Simulation summary

At the r2SCAN+rVV10 level, wz-AlN:Zn,Zr with 8.33% Zn and 8.33% Zr as percentages of all cation sites (zero stress, single Al40Zn4Zr4N48 SQS, monodomain state) shows a clamped-ion piezoelectric constant e33 of -0.53 C/m², an internal-strain part of the piezoelectric constant e33 of 2.29 C/m² and a clamped-ion elastic constant C33 of 438 GPa.

At the r2SCAN+rVV10 level, ZrO2:(Mg,Ta) in the polar Pca2₁ phase, on 3.12% and 6.25% of cation sites respectively (mechanically free, single Zr29Ta2MgO64 SQS, monodomain, long axis as 1, polarization as 3, sign of P taken from the fluorite reference) shows a clamped-ion piezoelectric constant e33 of 0.65 C/m², an internal-strain part of the piezoelectric constant e33 of -2.33 C/m² and a clamped-ion elastic constant C33 of 427 GPa.

At the r2SCAN+rVV10 level, wurtzite GaN with Y on 8.33% of the cation sites (stress-free, one quasi-random Ga44Y4N48 cell, single domain) shows a clamped-ion piezoelectric constant e33 of -0.87 C/m², an internal-strain part of the piezoelectric constant e33 of 1.99 C/m² and a clamped-ion elastic constant C33 of 424 GPa.

According to r2SCAN+rVV10, wz-AlN:Mg,W with 12.5% Mg and 4.17% W as percentages of all cation sites (zero stress, single Al40Mg6W2N48 SQS, monodomain state) has a clamped-ion piezoelectric constant e33 of -0.41 C/m², an internal-strain part of the piezoelectric constant e33 of 2.26 C/m² and a clamped-ion elastic constant C33 of 434 GPa.

According to r2SCAN+rVV10, wurtzite AlN with Be on 12.5% of the cation sites and Zr on 12.5% of the cation sites (stress-free, one quasi-random Al36Be6Zr6N48 cell, single domain) (remark: linear only in small strains; functionals disagree widely) has a clamped-ion piezoelectric constant e33 of -0.48 C/m² and an internal-strain part of the piezoelectric constant e33 of 1.25 C/m².

At the r2SCAN+rVV10 level, polar orthorhombic (Pca21) HfO2 with Al on 18.8% of the cation sites and compensating vacancies on 4.69% of the O sites (stress-free, one quasi-random Hf26Al6O61 cell, single domain, axis 1 the long one and 3 along the polarization as counted from fluorite) (remark: the polar phase is strongly distorted) shows a clamped-ion piezoelectric constant e33 of 0.39 C/m², an internal-strain part of the piezoelectric constant e33 of -2.61 C/m² and a clamped-ion elastic constant C33 of 449 GPa.

At the r2SCAN+rVV10 level, wurtzite Al0.75Sc0.25N:Ti with 18.8% cation-site substitution and 6.25% of cation sites vacant for charge compensation (zero stress, single Al24Sc12Ti9N48 SQS, monodomain state) shows a clamped-ion piezoelectric constant e33 of -0.32 C/m², an internal-strain part of the piezoelectric constant e33 of 3.86 C/m² and a clamped-ion elastic constant C33 of 346 GPa.

At the r2SCAN+rVV10 level, polar orthorhombic (Pca21) Hf0.5Zr0.5O2 with Gd on 6.25% of the cation sites, Sc on 6.25% of the cation sites and compensating vacancies on 3.12% of the O sites (stress-free, one quasi-random Hf14Zr14Gd2Sc2O62 cell, single domain, axis 1 the long one and 3 along the polarization as counted from fluorite) (remark: the polar phase is strongly distorted; functionals disagree widely) shows a clamped-ion piezoelectric constant e33 of 0.44 C/m² and an internal-strain part of the piezoelectric constant e33 of -0.41 C/m².

At the r2SCAN+rVV10 level, Pca2₁ HfO2:N (3.12% anion-site substitution, 1.56% of O sites vacant for charge compensation) (zero external stress, Hf32O61N2 periodic cell, one domain, index 1 for the long axis and 3 for the polar axis, pointing along P relative to fluorite) shows a clamped-ion piezoelectric constant e33 of 0.59 C/m², an internal-strain part of the piezoelectric constant e33 of -1.69 C/m² and a clamped-ion elastic constant C33 of 456 GPa.

At the r2SCAN+rVV10 level, polar o-phase HfO2 with Zr replacing 50% of the cations plane by plane, in adjacent cation planes normal to its b axis (zero external stress, Hf16Zr16O64 periodic cell, one domain, index 1 for the long axis and 3 for the polar axis, pointing along P relative to fluorite) shows a clamped-ion piezoelectric constant e33 of 0.64 C/m², an internal-strain part of the piezoelectric constant e33 of -2.17 C/m² and a clamped-ion elastic constant C33 of 439 GPa.

According to r2SCAN+rVV10, Pca2₁ Hf0.5Zr0.5O2 with 6.25% Sn on the cation sites (single-domain (001) epitaxial film at -2% in-plane biaxial strain, single Hf15Zr15Sn2O64 SQS, 1 ∥ long axis, 3 ∥ polarization defined relative to the fluorite phase) has a clamped-ion piezoelectric constant e33 of 0.66 C/m², an internal-strain part of the piezoelectric constant e33 of -1.68 C/m² and a clamped-ion elastic constant C33 of 452 GPa.

According to r2SCAN+rVV10, wurtzite ZnO with Be on 8.33% of the cation sites ((0001) film at -2% biaxial strain, one quasi-random Zn44Be4O48 cell, single domain) has a clamped-ion piezoelectric constant e33 of -0.72 C/m², an internal-strain part of the piezoelectric constant e33 of 1.76 C/m² and a clamped-ion elastic constant C33 of 361 GPa.

At the r2SCAN+rVV10 level, magnesium-doped wurtzite ZnO (66.7% of cation sites) ((0001) growth plane, +2% biaxial strain, one quasi-random Mg32Zn16O48 simulation cell, free of domain walls) shows a clamped-ion piezoelectric constant e33 of -0.19 C/m², an internal-strain part of the piezoelectric constant e33 of 2.54 C/m² and a clamped-ion elastic constant C33 of 240 GPa.

At the r2SCAN+rVV10 level, yttrium-doped HfO2 in the polar Pca2_1 phase, Y on 6.25% of cation sites with compensating V_O on 1.56% of O sites (single-domain (001) epitaxial film at +3% in-plane biaxial strain, single Hf30Y2O63 SQS, 1 ∥ long axis, 3 ∥ polarization defined relative to the fluorite phase) shows a clamped-ion piezoelectric constant e33 of 0.50 C/m², an internal-strain part of the piezoelectric constant e33 of -3.05 C/m² and a clamped-ion elastic constant C33 of 412 GPa.

At the r2SCAN+rVV10 level, boron-doped wurtzite Al0.67Sc0.33N (8.33% of cation sites) ((0001) growth plane, +1% biaxial strain, one quasi-random Al28Sc16B4N48 simulation cell, free of domain walls) shows a clamped-ion piezoelectric constant e33 of -0.37 C/m², an internal-strain part of the piezoelectric constant e33 of 2.97 C/m² and a clamped-ion elastic constant C33 of 363 GPa.

According to r2SCAN+rVV10, wurtzite Zn0.67Mg0.33O:Sn with 2.08% cation-site substitution and 2.08% of cation sites vacant for charge compensation (zero stress, single Zn30Mg16SnO48 SQS, monodomain state) (remark: linear only in small strains; functionals disagree widely) has a clamped-ion piezoelectric constant e33 of -0.41 C/m² and an internal-strain part of the piezoelectric constant e33 of 2.81 C/m².